| Compound | Symmetry | Case | experiment | Method | Result |
|---|---|---|---|---|---|
| antimony tritelluride | P-3c1, no. 165 | - | Sb2Te3 (rhombohedral, R-3m): formation enthalpy = -56.5 kJ/mol (298 K) | r²SCAN+D4 | formation energy -0.12 eV atom⁻¹ |
| Ga2Ni3Ge | P6/mmm, no. 191 | (10-10) slab, no spin | - | DFT (r2SCAN) | surface energy per unit area 1.48 J/m^2 |
| Al2CTe | I-42d, no. 122 | - | - | DFT (r2SCAN) | bulk modulus B 96 GPa |
| Al3BN4 | Pmn2_1, no. 31 | - | - | DFT (r2SCAN) | formation energy -1.40 eV atom⁻¹ |
| Ac5Ni2Pd2In | P2/m | - | - | DFT (r2SCAN) | formation energy -0.49 eV atom⁻¹ |
| La38As31Te10 | C2/m | - | - | r²SCAN+rVV10 | volume per atom 31.4 Å³ per atom |
| TlNa6Te2 | P3m1, no. 156 | - | - | r²SCAN+rVV10 | mass per unit volume 3.56 g/cm^3; energy above the convex hull of competing phases 61 meV per atom; cohesive energy Ec 2.29 eV atom⁻¹ |
| cuprous phosphate | Pmn2_1, no. 31 | - | - | r²SCAN+U+rVV10 | formation energy -1.39 eV atom⁻¹ |
| Ti5SiSb3 | Cmcm, no. 63 | O_i | - | DFT (r2SCAN) | O binding energy (one added atom) 2.95 eV; volume change on inserting one O atom 11.0 Å³; total magnetic moment of the cell with one extra O atom relative to the pristine cell 0.00 μB |
| Ca2LiICl4 | P-1, no. 2 | - | - | DFT (r2SCAN) | bulk modulus B 14 GPa |
| Ga7CoSb8 | F-43m, no. 216 | - | - | r²SCAN+rVV10 | largest local moment 1.99 μB; μ_0M_s 0.05 T; abs(P(EF)) 94 %; min(E_non-FM) − EFM 9 meV per magnetic atom |
| CuNiP6 | Pn-3, no. 201 | - | - | DFT (r2SCAN) | magnetization M 0.00 Bohr magnetons per atom |
| SnPdLi2 | F-43m, no. 216 | (2 1 0) slab | - | DFT (r2SCAN) | surface energy per unit area 0.98 J/m^2 |
| In2Te2S | Imm2, no. 44 | - | - | hybrid DFT (HSE06) | calculated Eg (direct) 1.82 eV |
| RbPb26Se26F | R3m | - | - | HSEsol | calculated band gap 0.80 eV |
| InGeAsO6 | P4_2nm, no. 102 | - | - | r²SCAN+rVV10 | bulk modulus B 224 GPa |